Computed values

Cu4Sc3Si4 in No. 71, temperature: 1200 | PET-MAD, by classical dynamics | mean linear thermal expansion coefficient from 300 to 1200 K by molecular dynamics with a universal interatomic potential 15.5 ×10⁻⁶ K⁻¹
Ga12CoY4 in No. 229, temperature: 1200 | PET-MAD, by classical dynamics | mean linear thermal expansion coefficient from 300 to 1200 K by molecular dynamics with a universal interatomic potential 19.7 ×10⁻⁶ K⁻¹
Zr3O in No. 167, temperature: 1200 | PET-MAD, by classical dynamics | mean linear thermal expansion coefficient from 300 to 1200 K by molecular dynamics with a universal interatomic potential 9.5 ×10⁻⁶ K⁻¹
CuGe64 in R-3m, temperature: 1200 | PET-MAD, by classical dynamics | mean linear thermal expansion coefficient from 300 to 1200 K by molecular dynamics with a universal interatomic potential 8.0 ×10⁻⁶ K⁻¹
RhNiAs in No. 129, temperature: 1200 | PET-MAD, by classical dynamics | mean linear thermal expansion coefficient from 300 to 1200 K by molecular dynamics with a universal interatomic potential 16.2 ×10⁻⁶ K⁻¹
InZn2Zr2 in No. 65, temperature: 1200 | PET-MAD, by classical dynamics | mean linear thermal expansion coefficient from 300 to 1200 K by molecular dynamics with a universal interatomic potential 14.8 ×10⁻⁶ K⁻¹